{"compound": "an O vacancy near the interface of amorphous HfO2 on monolayer WSe2", "system": "2.0 Å into the amorphous HfO2 from interface 1, total charge 0, reaction: the O vacancy + H2 → 2 H on its cations", "method": "RPBE", "remark": "one path at one site in one model; the H2 is bound to the site; a doubtful saddle; no saddle lies above both ends; not checked against measurements", "TS energy referenced to the separated reactants, neutral site and gas-phase H₂ [eV]": 0.29}
{"compound": "an isolated pair of neutral Al and Mn atoms", "system": "lowest electronic state found, relative to the separate atoms", "method": "scalar-relativistic PBE0", "remark": "not checked against measurements", "interatomic potential at 0.45 Å [eV]": 908.0, "interatomic potential at 0.5 Å [eV]": 670.0, "interatomic potential at 0.6 Å [eV]": 392.3, "interatomic potential at 0.7 Å [eV]": 247.5, "interatomic potential at 0.8 Å [eV]": 158.8, "interatomic potential at 0.9 Å [eV]": 99.01}
{"compound": "c-indium oxide", "system": "V_In, charge state +2, total spin 3/2, In site with CN = 6 (avg. In–O 2.19 Å), point group ≈ C2", "method": "PBEsol on HSE06 geometries", "remark": "a lower, rearranged state exists; the state is in doubt; the ground state is unsure; not a gapped ground state in this method", "total indium spin population [electrons]": -0.03, "total oxygen spin population [electrons]": 3.03}
{"compound": "gas-phase reaction BiCl2(NEt2) → BiCl2 + NEt2", "method": "a collision-limit estimate on ωB97M-V//PBE0-D3(BJ)", "remark": "not checked against measurements", "upper-limit estimate of log10(k_∞ / s⁻¹) at T = 200 °C": -0.3, "upper-limit estimate of log10(k_∞ / s⁻¹) at T = 300 °C": 3.2, "upper-limit estimate of log10(k_∞ / s⁻¹) at T = 400 °C": 5.6}
{"compound": "the reaction TiCl4* + H* → TiCl3* + HCl* on Si-terminated TiSi(210) (axes b < c < a)", "method": "r²SCAN+rVV10//rev-vdW-DF2", "remark": "this method puts whole depositions too far uphill", "reaction energy at infinite separation of the adsorbed species [eV]": 1.10}
{"compound": "SiCl2SiCl3 adsorbed on Si-terminated CoSi2(111) precovered with 2.0 Co(Cp) per nm²", "system": "simulation cell of 1.49 nm² in the surface plane", "method": "rev-vdW-DF2", "remark": "this method missed its lab check on clean surfaces; the clean surface's cell may differ in width", "change in adsorption energy relative to the clean surface (positive = weaker binding) [eV]": -0.36}
{"compound": "SrTiO₃–SrHfO₃ perovskite superlattice with (001) orientation", "system": "1 and 1 cation planes in turn, stress-free, space group Pc, pseudocubic axes a ≤ b", "method": "DFT-PBEsol", "remark": "not checked against measurements; the cell is polar, so this may be a frozen ferroelectric's response; its symmetry isn't settled; omits the quantum motion that keeps real SrTiO3 non-polar", "ionic polarization calculated from formal charges [μC cm⁻²]": 14.9}
{"compound": "Mo", "space_group": "Im-3m", "system": "solute Co on the (110) surface, unreconstructed, with the step along [1-11], on the vicinal (5 4 -1) surface with terraces 11.5 Å wide, one Co per 8.1 Å of step, with Co in place of a top-layer Mo atom at the step's foot", "method": "DFT-PBEsol", "remark": "converged only to about 0.04 eV", "ΔΦ relative to the clean surface [eV]": -0.01}
{"compound": "tetragonal zirconia", "system": "Alᵢ", "method": "r²SCAN with HSE06 band edges + a polaron self-interaction correction", "remark": "a lower state may be missing; a charge may not be stable; the host's gap may be too narrow; the carriers probably lie mostly on the host's atoms", "charge-state transition level (3+/2+) referenced to the VBM [eV]": 4.86, "charge-state transition level (3+/2+) under the CBM [eV]": 0.85, "charge-state transition level (2+/1+) referenced to the VBM [eV]": 5.05, "charge-state transition level (2+/1+) under the CBM [eV]": 0.66}
{"compound": "amorphous phase of In-Ga-Zn-O with 2:1:1 cation stoichiometry", "system": "Ga atom (bonded to 5 O at 1.84 to 2.20 Å), quenched sample no. 6, free of defects", "method": "r²SCAN with semicore states", "remark": "such values missed their lab check; a learned potential made the glass", "⁷¹Ga quadrupole coupling C_Q (eQV_zz/h) [MHz]": -9.0}
{"compound": "gaseous Hacac", "system": "name: acetylacetone (enol)", "method": "ωB97M-V//ωB97X-D3(BJ)", "remark": "not checked against measurements; more diffuse functions might bind the anion more; the ion is at best metastable", "anion VDE [eV]": 0.01}
{"compound": "beta-silicon nitride", "system": "Hᵢ–Ti_Si pair, net charge 0, electron spin 1/2, roughly Cs local symmetry", "method": "DFT-HSE06", "total hydrogen spin population [electrons]": 0.01, "total nitrogen spin population [electrons]": 0.07, "total silicon spin population [electrons]": 0.05, "total titanium spin population [electrons]": 0.86}
{"compound": "monoclinic hafnium oxide", "system": "V_O–Zr_Hf pair, O site with 4 Hf ligands, mean bond length 2.20 Å, net spin moment 1 μB when the charge is -1 and 0 μB when it is -2", "method": "HISS", "remark": "the spin is unsure; such values missed their lab check", "vertical absorption energy for exciting an electron from the defect at charge -2 to the conduction band [eV]": 0.97}
{"compound": "the gas-phase dissociative electron attachment e⁻ + AgS → Ag + S⁻", "method": "PBE0-D3(BJ)//ωB97X-D3(BJ)", "remark": "not checked against measurements", "thermochemical threshold E_th(0 K) [eV]": 0.23}
{"compound": "PtCl₂ on the Si-terminated PtSi(011) surface (axes b < a < c)", "method": "optB88-vdW//rev-vdW-DF2", "remark": "the same calculation in rev-vdW-DF2 missed its lab check", "E_ads (negative if bound) [eV]": -4.33, "formation energy with Pt(s), HCl(g) and H₂(g) as reference states [eV]": -1.70}
{"compound": "tetragonal Ti₃Si", "space_group": "P4₂/n", "method": "r²SCAN+rVV10//rev-vdW-DF2", "remark": "not checked against measurements", "ΔG_f(200 °C), harmonic approximation [eV/atom]": -0.541, "ΔG_f(300 °C), harmonic approximation [eV/atom]": -0.539, "ΔG_f(400 °C), harmonic approximation [eV/atom]": -0.537}
{"compound": "gaseous Zn(acac)2(NCMe)", "system": "NCMe: acetonitrile, acac: acetylacetonato", "method": "PBE0-D3(BJ)", "dipole moment [D]": 3.79, "energy of the highest-lying occupied molecular orbital [eV]": -6.76, "computed energy difference between the LUMO and the HOMO [eV]": 5.30, "ZPE [kJ/mol]": 714.8, "absolute entropy at 298 K (standard state) [J/(mol K)]": 675, "harmonic vibrational frequency of the most intense IR band [cm^-1]": 1641}
{"compound": "a rearranged form of amorphous InGaZnO4 with OH, after replacing 0.9 OH per nm² by Br", "system": "1.16 nm² cell", "method": "r²SCAN+rVV10", "remark": "from a provisional projection; one patch of a glass that a learned potential made", "⟨ICOHP⟩ of Br–In bonds, added Br bound to 1 In [eV]": -5.07, "average covalent bond order ICOBI between Br and In for newly added Br bonded to 1 In": 0.74}
{"compound": "Si(111) capped by a monolayer of H, one on each topmost Si", "system": "etch step (*Si)2SiF2 + HF(g) + H2O(g) → (*Si)SiF3 + *SiH + H2O(g) (HF breaking the Si-Si back bond, with H2O as the proton's relay; once the site has reacted with 1 HF), lateral cell area of 1.15 nm²", "method": "ωB97M-V//r²SCAN+rVV10 with a CCSD(T) cluster correction", "remark": "r2SCAN+rVV10 missed its lab check on barriers; a lower path may exist", "activation barrier relative to the adsorbed state [eV]": 1.72, "relative energy of the transition state, with the separated reactants as zero [eV]": 1.06, "reverse barrier from the adsorbed products [eV]": 2.54}
{"compound": "surface reaction CH₃CH(CH₃)NC(CH₃)NC(CH)CH₃_ads → CH₃CH(CH₃)NCCH₃_ads + CH₃C(CH)N_ads at the Al/Ni-terminated (110) surface of NiAl", "method": "rev-vdW-DF2", "remark": "this method missed its lab check", "activation barrier relative to the adsorbed reactant [eV]": 1.06}
{"compound": "a-TiO₂ with a surface OH coverage of 4.1 per nm²", "system": "bis(ethylcyclopentadienyl)ruthenium adsorbed, lateral cell area: 1.46 nm²", "method": "optB88-vdW//r²SCAN+rVV10", "remark": "not checked against measurements; one patch of a glass that a learned potential made", "adsorption energy for molecular (undissociated) adsorption, negative if favorable [eV]": -1.44}
{"compound": "hexagonal Y₅Ge₃C", "space_group": "P6₃/mcm", "system": "crystal structure from r2SCAN", "method": "DFT-r2SCAN", "average carrier speed at the Fermi level [×10⁵ m/s]": 2.26}
{"compound": "single adsorbed W atom on W(110) surface-alloyed with Pt to 25% of the top layer", "method": "RPBE", "remark": "not checked against measurements; the added element's arrangement is assumed", "activation energy for adatom hopping along the easiest direction [eV]": 1.409, "exchange diffusion barrier with a surface atom [eV]": 0.963}
{"compound": "surface reaction CH₃CHOH_ads → CH₃CHO_ads + H_ads on single-crystal Ru(0001)", "method": "optB88-vdW//rev-vdW-DF2", "remark": "not checked against measurements", "reaction energy at infinite separation of the adsorbed species [eV]": -0.54}